Simulation summary

r2SCAN+rVV10 predicts that the reaction As-Se + H2O → As-OH + H-Se of one molecule with one As-Se bond in As2Se3 with an amorphous structure (in the activated complex for reaction at As in 3-fold Se coordination, cleaving a typical 2.43 Å bond to Se that links 2 As at an angle of 98°) (remark: a learned potential made the glass) has a Bader charge of the attacked As of 0.92 e, a Bader charge of the leaving Se of -0.51 e, a Bader charge of the molecule's O of -1.22 e and a Bader charge of the transferred H of 0.39 e.